First-principles data

We ran r2SCAN+rVV10 on cation-anion co-doped m-Hf0.5Zr0.5O2 (P21/c), Al on 12.5% of cation sites, F on 6.25% of anion sites (stress-free, one quasi-random Hf14Zr14Al4O60F4 cell) and found that its ECN of O is 3.2, its average bond length of O is 2.085 Å, its ECN of F is 2.0 and its average bond length of F is 2.065 Å.
We ran r2SCAN+rVV10 on the 180° DW on (010) in o-Hf0.75Zr0.25O2 (Pca21) (with the tetragonal pattern kept and the polar layers in register, cations ordered with one Zr in each 12-atom cell) (remark: not checked against measurements) and found that its theoretical energy band gap (of a single domain, on the supercell's k-mesh) is 4.7 eV, its theoretical energy band gap (with the walls, on the supercell's k-mesh) is 4.6 eV, its VBM position relative to the single-domain VBM is 0.12 eV and its conduction band minimum relative to that of a single domain is 0.02 eV.
We ran rev-vdW-DF2 on the band of the symmetric Ru-O stretch of O bonded to three Ru (2 modes per cell) at the reacting site after the step O2 → O* + O* (O2 dissociates at its O-O bond) on bare Ru(0001) (1.0 nm² cell) (remark: the product may have lower forms) and found that its mean length of the bonds involved in the stretch is 2.000 Å.
We ran r²SCAN on a Ga atom (bonded to 5 O; to 4 O without the defect; 3.09 Å from the defect) at interstitial H (charge +1; as a hydroxyl; nearest metals Ga at 2.3 Å, Ga at 2.4 Å, Ga at 2.5 Å, Ga at 2.5 Å and Ga at 3.1 Å) in amorphous Ga-Zn oxide (Ga:Zn = 5:1) (remark: such values missed their lab check; a learned potential made the glass) and found that its ⁷¹Ga quadrupole coupling C_Q (eQV_zz/h) is 9.4 MHz and its asymmetry parameter of the nuclear quadrupole interaction is 0.66.
When a single Ga atom inserted into an amorphous SiN:H network with 20 at.% H (charge 0, mean over cells' lowest sites) is calculated with r²SCAN (remark: the glass is a bond-switching model; the guest binds to a flaw of the glass in some cells), the Bader charge of Ga is 0.91 e and the total magnetic moment is 1 μ_B.
When a C interstitial (C(i)) in m-ZrO2 (charge +4, C1 symmetry, local vibrational mode: the 2nd highest of 4) is calculated with r²SCAN (remark: the structure may be metastable in r2SCAN), the KE(defect C)/KE(mode) is 0.71, the fractional contribution to the kinetic energy of the mode from one oxygen atom located 1.29 Å from the defect carbon is 0.17, the mode kinetic energy fraction on O at 1.28 Å from the defect C atom (higher value of 2 such neighbors) is 0.07 and the fractional contribution to the mode's kinetic energy from the smaller contributor of 2 oxygen atoms 1.28 Å from the defect's carbon is 0.04.
We ran rev-vdW-DF2 on the reaction cyclo[C(CH3)CH2CH2CHCHCH]* → cyclo[C(CH3)CH2CHCHCHCH]* + H* on Mo(110) and found that its C-H bond length in the transition state (breaking bond) is 1.48 Å, its rigid-slab imaginary frequency at the first-order saddle point, given as a positive number is 864 1/cm, its q_Bader(ads) at the TS is -1.03 e and its zero-point energy contribution to the forward activation barrier is -0.10 eV.
When anatase TiO2 with 1 Ti replaced by Sn in a supercell of 8 formula units ((101) film at +2% biaxial strain, space group Cm, the ideal anatase cell's axes, single domain at 0 K and fixed strain) is calculated with r2SCAN+rVV10 with PBEsol's Born charges and ε∞ (remark: this method missed its lab check), the directionally averaged static relative permittivity εr is 61.7, the static εr perpendicular to the film surface is 43.4, the static relative permittivity along the a axis is 48.6, the static permittivity εb is 112 and the c-axis static κ is 24.7.
We ran HSE06 on r2SCAN+rVV10 geometries on antipolar orthorhombic (Pbca) ZrO2 with Ti on 6.25% of the cation sites (clamped to the polar phase's (001) plane at -3% biaxial strain, in its own lowest orientation, one quasi-random Zr30Ti2O64 cell) (remark: not checked against measurements) and found that its highest occupied electronic level measured from that of the polar Pca2_1 film, with energies lined up at the anions is -0.19 eV and its CBM relative to the polar Pca21 film's CBM, anion-aligned is -0.23 eV.
When the Zr adatom on Al-terminated D023 Al3Zr(112) (ideal cut, lowest-energy termination) is calculated with RPBE (remark: the same calculation in r2SCAN missed its lab check on pure metals' adatoms; a lower path may exist; uses lower magnetic states in which it wasn't relaxed), the Em⊥, migration barrier perpendicular to the [-110] direction is 1.83 eV and the effective diffusion barrier across [-110], formation energy plus migration barrier, stoichiometric crystal at 300 °C is 3.44 eV.
We ran PBEsol on rescaled r2SCAN geometries on a free-standing 0.82 nm diameter [100] nanowire of AlRh [Pm-3m] (12 atoms per repeat, as Al6Rh6, 300 K, current along the wire) (remark: not checked against measurements) and found that its ballistic conductance is 5.95 G₀, its ballistic conductance normalised to cross-sectional area is 0.870 ×10¹⁵ S/m², its per-area ballistic conductance ratio (G/A)/(G/A)_bulk is 1.80 and its σ/σ_bulk in the constant relaxation time approximation with τ = τ_bulk is 1.43.
When the reaction SiC* → C* + Si* on Ru/Si-terminated CsCl-type RuSi(110) is calculated with rev-vdW-DF2, the C-Si bond length in the transition state (breaking bond) is 2.15 Å, the rigid-slab imaginary frequency at the first-order saddle point, given as a positive number is 89 1/cm, the q_Bader(ads) at the TS is -1.43 e and the zero-point energy contribution to the forward activation barrier is -0.03 eV.
When an O atom (of a hydroxyl; neighbours Zn at 1.93 Å (which has 4 O), Zn at 2.00 Å (4 O); H at 0.973 Å; 0.97 Å from the defect) at interstitial H (charge -1; as a hydroxyl; nearest metals Zn at 2.5 Å, Zn at 2.7 Å, Zn at 2.8 Å, Ga at 2.9 Å and Ga at 3.0 Å) in amorphous gallium zinc oxide with an atomic Ga:Zn ratio of 1:2 is calculated with r²SCAN (remark: such values missed their lab check; a learned potential made the glass; it may ionize in a larger cell; metals trap two of the electrons, and in HSE06 such forms are almost never as stable as charge +1; the sign means little, as η is near 1), the C_Q(¹⁷O) is 6.61 MHz and the asymmetry parameter of the nuclear quadrupole interaction is 0.97.
We ran r2SCAN+rVV10 on single Pt atom on freestanding 1T-PtS2 monolayer with one S vacancy in the top S layer (where it lands from above) (remark: this method missed its lab check) and found that its out-of-plane position relative to the sheet centre plane is 1.47 Å.
When an O atom (bonded to 2 In and 1 Ga at 1.82 to 2.17 Å) in amorphous In-Ga-Zn oxide (In:Ga:Zn = 2:2:1) (defect-free, quenched sample 7) is calculated with r2SCAN with semicore states (remark: such values missed their lab check; a learned potential made the glass), the C_Q(¹⁷O) is 4.58 MHz.
We ran HSE06 on r2SCAN geometries on an O atom (bonded to 2 In and 1 Ga; 3.93 Å from the defect) at interstitial H (charge +1; as a hydroxyl; nearest metals Zn at 2.3 Å, Zn at 2.3 Å, Zn at 2.5 Å, In at 2.6 Å and Ga at 2.9 Å) in amorphous InGaZnO4 (remark: such values missed their lab check; a learned potential made the glass) and found that its C_Q(¹⁷O) is 3.82 MHz.
When A15 V3Sb [Pm-3n] (r2SCAN structure) is calculated with PBEsol + Boltzmann transport with a constant mean free path (remark: not checked against measurements), the Δρ⊥/ρ0 (orbital, averaged over three axes, Bλ = 100 T·nm) is 4.1 %, the Δρ⊥/ρ0 (orbital, averaged over three axes, Bλ = 1000 T·nm) is 90 %, the orbital LMR at B × MFP = 100 T nm (mean of three axes) is 1.3 % and the orbital LMR at B × MFP = 1000 T nm (mean of three axes) is 17 %.
We ran ωB97M-V//PBE0-D3(BJ) on the gas-phase reaction TaCl5(NH2Me) → TaCl5 + MeNH2 (remark: not checked against measurements) and found that its BDE at 298 K is 131.0 kJ/mol, its ΔrG (298 K, 1 bar) is 84 kJ/mol, its ΔrG (500 K, 1 bar) is 51 kJ/mol and its ΔrG (700 K, 1 bar) is 20 kJ/mol.
When a C-for-O substitution (C(O)) in MgO (charge +2, spin 1, about C2v symmetry, nucleus: Mg with 6 O at 2.02 to 2.38 Å, 3.18 Å from the atom with the most spin, mean of 2 alike) is calculated with PBEsol on HSE06 geometries (remark: this charge is never the stable one; the isotropic part lacks core polarization), the ²⁵Mg isotropic hyperfine coupling constant is -1.07 MHz and the magnesium-25 anisotropic HFCC b defined by A∥ = a_iso + 2b is -0.21 MHz.
When pseudomorphic Rh on Fe(110) is calculated with RPBE (remark: the same calculation in r2SCAN+rVV10 missed its lab check on wetting), the energy cost per film atom of growing monolayer 1 from strain-free bulk metal (negative when wetting is favoured) is 0.06 eV, the layer-resolved formation energy per atom, ML 2, relative to unstrained bulk metal is 0.57 eV, the layer-resolved formation energy per atom, ML 3, relative to unstrained bulk metal is 0.46 eV, the change in surface free energy from the first ML at 0 K, with the metal chemical potential set to the bulk metal is 0.16 J/m2 and the average energy per atom to desorb the whole first monolayer as free atoms is 4.93 eV.
We ran BEEF-vdW on rescaled rev-vdW-DF2 geometries on O_Rh in the outermost atomic layer of Rh(111) (O relaxes off the site) (remark: the same calculation in rev-vdW-DF2 missed its lab check on pure metals) and found that its substitution energy of O for Rh (O referenced to gas-phase H2O minus H2, Rh to solid Rh) is 1.67 eV and its ΔE_seg (this site minus the equivalent site at 4.3 Å depth) is -2.01 eV.
When a lone nickel (Ni) atom on free-standing pristine monolayer 1H-WSe2, lattice stretched 4% in both in-plane directions is calculated with HSE06+rVV10 on r2SCAN+rVV10 geometries (remark: not checked against measurements), the energy barrier for passing through the monolayer from the landing site is 0.91 eV.
We ran HSE06 ΔSCF on r2SCAN+rVV10 geometries on an O atom (in C2H3O2; bonded to C, and to Hf of the surface; one of 2 alike) of reacted acetic acid (split into C2H3O2 (on Hf) and H (on O)) on a-HfO2 (6.7 F/nm²) (coverage 0.84 per nm²) (remark: its lab check passed, but had no case like this; one small patch, and a learned potential made the glass; the surface is metastable, as it has a lower form; other products may be lower) and found that its O 1s binding energy (referenced to the vacuum level of the adsorbate-free surface, calibrated to one measured line) is 537.87 eV and its O 1s BE shift from the substrate signal is 2.24 eV.
When the isolated neutral Cs–Tl diatomic system (lowest electronic state found) is calculated with scalar-relativistic r2SCAN, the energy of the highest occupied orbital at an internuclear distance of 2.6 Å is -2.55 eV, the energy of the highest occupied orbital at an internuclear distance of 2.8 Å is -2.45 eV and the energy of the highest occupied orbital at an internuclear distance of 3 Å is -2.36 eV.